Computed values

With MACE-MPA-0 (machine-learned potential), we obtain for HfNb2C2 (#71) (remark: without LO-TO splitting) a top optical phonon of 646 cm-1. With TM, we obtain for La4Ge2Br3Cl (#8) a hole mass (harmonic mean over directions) of 0.849 m_e. Calculations on InGa5P3As3 (#156) with HSE yield a calculated smallest direct gap of 1.116 eV. With HSE, we obtain for InGa4P5 (#119) a calculated band gap of 2.2 eV. With r²SCAN, we obtain for RbCaSbI6 (#149) (-0.75% biaxial strain parallel to (0001)) (remark: without LO-TO splitting) a top optical phonon of 188 cm-1. Measurements on unstrained TiS2 (P-3m1) find a band gap of 0.2 eV (approximate, degenerate semiconductor). With HISS, we obtain for 1T-TiS2 (P-3m1) (+1.12% shear strain between [11-20] and [1-100]) a calculated band gap of 0.9 eV. Calculations on Ba2N2Br (#15) with GGA-PBEsol yield a lowest optical phonon at the zone centre (negative if imaginary) of 62.02 cm⁻¹. With PBEsol+DMFT, we obtain for Mn3ZnO4 (P-43m) (remark: not the ground state) a calculated band gap of 2.1 eV. With GGA-PBEsol, we obtain for MoAgZn2 (#123) a resistivity times mean free path, ρλ (in the basal plane) of 10.47 10⁻¹⁶ Ω m² and a resistivity times mean free path, ρλ (along c) of 13.75 10⁻¹⁶ Ω m². Calculations on Zr2LiAu (#123) (keeping the Zr2PdAu lattice) with GGA-PBEsol yield a resistivity times mean free path, ρλ (in the basal plane) of 7.346 10⁻¹⁶ Ω m² and a resistivity times mean free path, ρλ (along c) of 9.008 10⁻¹⁶ Ω m². With r2SCAN+SOC, we obtain for Mg2RhIn3 (#166) a density of states within about 0.4 eV of the Fermi level of 0.351 states/eV per atom. Calculations on HfZrPd4 (F-43m) with HSE (remark: doubtful: it includes the strain energy of another functional's geometry) yield an energy of formation of -0.6 eV/atom. With GGA-PBEsol, we obtain for MgZn4Se3Te2 (R3m) a mean electron mass of 0.11 m_e. With MS2, we obtain for BaZn (#221) an energy of formation of -0.1 eV/atom. With PET-MAD-S 1.6 (machine-learned potential), we obtain for Rb2KPdCl6 (I4/m) a volume of 30 Å³/atom. Calculations on Pt2CdB (P-3m1) with HSE yield a volume of 15 Å³/atom.